bixbyite In₂O₃, C_O-F_O, charge 0, spin 1/2, about C1 symmetry, nucleus: In with 4 O at 2.11 to 2.23 Å and 1 C at 2.17 Å, 2.17 Å from the atom with the most spin | DD-PBE0 on HSE06 geometries (remark: this charge is never the stable one; the isotropic part lacks core polarization) | ¹¹⁵In isotropic hyperfine constant: 60.1 MHz | anisotropic ¹¹⁵In hyperfine interaction constant b (A∥ = a + 2b): 18.7 MHz